Calculated properties

Formula	Space group	Case	Theory	Result
Au3K2CsSb2	#166	neutral Cs on the K site (Cs(K)), 32-atom supercell	GGA-PBEsol	computed maximum bandgap in the neighbourhood of the Fermi energy 0.819 eV; computed gap between the highest occupied and lowest unoccupied levels 0.819 eV
ordered Mg0.4Cd0.6S	#160	neutral S vacancy (V(S)) (site 5 of 5), 30-atom host supercell, chemical potentials taken from the elemental phases	PET-OMat-S (machine-learned potential)	E_f 3.63 eV